| formula | space group | system | functional | remark | smallest-magnitude principal value of the ²⁹Si hyperfine tensor [MHz] | ²⁹Si A-tensor principal component of second-largest magnitude [MHz] | silicon-29 hyperfine interaction along the principal axis of strongest coupling [MHz] |
|---|---|---|---|---|---|---|---|
| diamond cubic Si | Fd-3m | Sb on Si's site next to interstitial C, charge 0, spin 1/2, about Cs symmetry, nucleus: Si with 1 C at 1.77 Å, 2 Si at 2.31 Å and 1 Sb at 2.67 Å, 2.74 Å from the atom with the most spin | HSE06 hybrid DFT | the isotropic part lacks core polarization | -27.8 | -29.1 | -30.1 |
| 4H-SiC | - | vacancy–Ti complex (V(Si)–Ti(Si)), 4H polytype, charge -3, spin 1/2, on the hexagonal site of Si and the quasi-cubic site of Si, about C1 symmetry, nucleus: Si with 4 C at 1.83 to 1.91 Å, 1.83 Å from the atom with the most spin, the lower in isotropic coupling's size of 2 such | HSE06 hybrid DFT | the isotropic part lacks core polarization | 29.4 | 30.5 | 32.9 |